AlN(0001) with 3 F per 4 outermost Al atoms, after adsorbing 4.0 HF per nm², periodic surface cell, 1.00 nm² in area
functional: r2SCAN+rVV10
remark: a rebuilt layer, which a real surface needn't reach; from a provisional projection; the polar slab has an unscreened field
mean F–Al pair ICOHP for added F located more than 0.6 Å below the topmost of its 2 bonded Al: -5.19 eV
average ICOBI-derived bond order between added F and its bonded Al neighbors (2 in all, at least one more than 0.6 Å above it): 0.38